Within RPBE//r2SCAN+rVV10, the ligand transfer Cl* + HCOOH → HCOO* + HCl, which hands HCOO to a top Hf atom (originally bonded to 4 O and 3 Cl) on Cl-terminated m-HfO2(-111) (9.2 Cl nm⁻²) (cell area 1.31 nm²) (remark: not checked against measurements; includes the strain of a crowded layer) is found to have an overall reaction energy for the lowest-energy surface structure found, separated reactants to separated products of 0.00 eV.
Within HSE06 ΔSCF on r2SCAN+rVV10 geometries, a Ga atom (in C2H6Ga; bonded to 2 C, and to 2 O of the surface) of reacted GaMe3 (split into C2H6Ga (on O) and CH3 (on Ga)) on adsorbate-free β-Ga2O3(010) (at a coverage of 0.73/nm²) (remark: not checked against measurements; the surface is metastable, as it has a lower form; other products may be lower) is found to have a ΔEB(Ga 2p3/2) with Ga bonded to 3 C in gas-phase GaMe3 as zero of -0.22 eV.
Within r2SCAN ΔSCF on r2SCAN+rVV10 geometries, a C atom (bonded to 2 F and 2 C; one of 4 alike) of intact adsorbed octafluorocyclobutane on bare, unpassivated (001) surface of the C54 polymorph of TiSi2 (at a coverage of 0.64/nm²) (remark: not checked against measurements; the thin slab distorts; the surface is metastable, as it has a lower form; at best metastable, as a reacted form is lower) is found to have a core-level C 1s binding-energy shift (relative to C bonded to 2 F and 2 C in gaseous C4F8, after adding the adsorbate-free surface's work function) of -2.43 eV, an initial-state part of the C 1s shift (relative to C bonded to 2 F and 2 C in gaseous C4F8, after adding the adsorbate-free surface's work function) of 0.39 eV and a final-state (screening) part of the C 1s shift (relative to C bonded to 2 F and 2 C in gaseous C4F8, after adding the adsorbate-free surface's work function) of -2.82 eV.
Within RPBE//r2SCAN+rVV10, the reaction 1/2 O2(g) → O(surface) on Au(111) + 3.4 O/nm² (adsorbed on the bare surface) (cell area 0.87 nm²) (remark: r2SCAN+rVV10 missed its lab check; a rebuilt layer, which a real surface needn't reach) is found to have a mean reaction energy between zero coverage and this coverage of 0.26 eV and a mean ΔE_rxn from 1.1 nm⁻² up to this coverage of 0.19 eV.
The reaction Si-O + H2S → Si-SH + H-O of one molecule with one Si-O bond in amorphous carbon-doped silicon oxide (SiCOH) with a methyl/Si molar ratio of one third (represented by Si30C10O55H30) (for one reaction site picked to give a low-energy product, where O joining 2 Si at 151° is displaced from Si bonded to 3 O and 1 C, breaking a 1.63 Å bond) was studied in PBE0-D3(BJ) on r2SCAN+rVV10 geometries (remark: the glass is a bond-switching model), where its computed band gap at Γ of the host cell before the molecule is added equals 8.00 eV, its computed cell bandgap at the Γ point with the molecule adjacent, prior to reaction equals 6.26 eV, its computed transition-state band gap at Γ equals 6.07 eV and its computed Eg (supercell, Γ, product state) equals 6.93 eV.
Within G0W0@ωB97X-D3(BJ)//ωB97X-D3(BJ), gaseous Ti(OMe)4(NHMe2) (name: (dimethylamine)tetramethoxotitanium) (remark: not checked against measurements) is found to have a binding energy of occupied level 13, counted from the highest, with levels of like energy grouped of 14.7 eV, a binding energy of occupied level 14, counted from the highest, with levels of like energy grouped of 15.0 eV, a binding energy of occupied level 15, counted from the highest, with levels of like energy grouped of 15.3 eV, a binding energy of occupied level 16, counted from the highest, with levels of like energy grouped of 15.6 eV, a binding energy of occupied level 17, counted from the highest, with levels of like energy grouped of 16.1 eV and a binding energy of occupied level 18, counted from the highest, with levels of like energy grouped of 17.2 eV.
S on As's site next to a vacancy of Ga in zinc-blende GaAs (F-43m) (charge -1, spin 1/2, about Cs symmetry, nucleus: Ga with 4 As at 2.46 to 2.50 Å, 2.47 Å from the atom with the most spin, mean of 2 alike) was studied in DD-PBE0 on HSE06 geometries, where its Voronoi spin population of the atom equals 0.032 electrons.
Within HSE06, a Mn-on-Zr substitution (Mn_Zr) in m-ZrO2 (charge -1, spin 2, about C1 symmetry, nucleus: Zr with 7 O at 2.05 to 2.28 Å, 3.13 Å from the atom with the most spin) (remark: hardly checked against measurements for such a metal; the isotropic part lacks core polarization) is found to have a ⁹¹Zr anisotropic hyperfine coupling constant b (A∥ = a + 2b) of -0.43 MHz.
the reaction cod* + O* → cyclo[CH2CH2CHCHCH2CHCHCH]* + OH* on Pt(111) (cod: 1,5-cyclooctadiene) was studied in r2SCAN+rVV10//rev-vdW-DF2 (remark: the same calculation in rev-vdW-DF2 missed its lab check), where its ETS − EIS, with the reactants adsorbed separately as the initial state equals 1.02 eV.
The reaction Ge-S + H2 → Ge-H + H-S of one molecule with one Ge-S bond in a-GeS2 (single reaction site picked for a low TS: breaking bond 2.33 Å, first shell of attacked Ge 4 S, first shell of leaving S 3 Ge, angles to the bond at leaving atom 76° and 81°) was studied in r2SCAN on r2SCAN+rVV10 geometries (remark: the same calculation in r2SCAN+rVV10 missed its lab check on reaction energies; a learned potential made the glass), where its ΔE_rxn (vs. free molecule + empty glass, negative = favourable) equals -0.24 eV.
Within r2SCAN with semicore states, an O atom (bonded to 2 In and 1 Ga at 1.82 to 2.34 Å) in In-Ga-O in the amorphous phase (In:Ga at. ratio 1:1) (melt-quench model no. 6, without defects) (remark: such values missed their lab check; a learned potential made the glass) is found to have a ¹⁷O QCC (C_Q) of 3.68 MHz.
a Si dangling-bond site (backing atoms Si, Si, O) with incorporated chlorine in the vicinity of the interface of Al2O3 with (001)-oriented Si (d = 0.6 Å into Si, interface 1: upper Si(001)/Al2O3) was studied in HSE06 (remark: one site in one model; the site was built around H, so may be tight; a lower structure may be missing; not checked against measurements), where its passivation reaction energy referenced to molecular Cl2 (EF at Si mid-gap, negative = exothermic) equals -2.15 eV and its passivation reaction energy ΔEr (products minus reactants, HCl source, 1/2 H2 by-product, EF at mid-gap of Si) equals -1.17 eV.